Simulation summary

the aqueous oxidation of the Si-Ge bond of Si(OH)2-Ge on an edge of a ten-atom cage cut from silicon and capped with H, as on a (100) face, with Si elsewhere (a cluster model of SiGe) by peracetic acid, 3 further explicit waters, etchant at 1 mol/L, multistep oxidation
functional: ωB97M-V/SMD//B3LYP-D4
remark: this method missed its lab check; ωB97M-V's barriers for Ge and SiGe are far above those from measured etch rates
gas-phase electronic contribution to the activation free energy at 25 °C: -14.0 kJ/mol
implicit solvation term in ΔG‡ (25 °C): 11.9 kJ/mol
zero-point component ΔE_ZPE of the Gibbs activation energy at 25 °C: 8.9 kJ/mol
thermal enthalpy term ΔH‡_therm of the Gibbs energy of activation at 25 °C: -4.7 kJ/mol
entropy term (-TΔS) of the free energy barrier at 25 °C: 68.6 kJ/mol

the reaction Rh(EtCp)(chd)* → Rh(cyclo[CH2CHCHCHCHCH])(EtCp)* + H* on Rh(211) precovered with 7.9 NH per nm², 1.78 nm² cell, chd: 1,3-cyclohexadiene
functional: rev-vdW-DF2
remark: this method missed its lab check on clean surfaces' barriers
intrinsic activation energy of the surface step, from the adsorbed reactant: 1.61 eV
transition-state energy relative to the gas-phase reactant: 0.58 eV

H-covered 3C-SiC(001)(2×1), reaction Cl(g) + H* → HCl(g) (abstraction by a radical) at a surface Si atom, in-plane supercell area 1.52 nm²
functional: HSE06-D3(BJ)//r2SCAN+rVV10
remark: not checked against measurements; the path is probably at a poor site
energy of reaction between isolated reactants and isolated products: -0.78 eV
reaction energy to the adsorbed product state, referenced to the separated reactants, before desorption: -1.06 eV
ΔE_des of the gaseous product: 0.29 eV

monoclinic HfO2 (space group P2_1/c), Sr_Hf-Ta_Hf, charge state 0, total spin 1/2, approximate point group C1
functional: PBEsol on HSE06 geometries
net unpaired spin on all hafnium atoms combined: -0.01 electrons
net unpaired spin on all oxygen atoms combined: 1.00 electrons
net unpaired spin on all strontium atoms combined: 0.02 electrons
net unpaired spin on all tantalum atoms combined: 0.00 electrons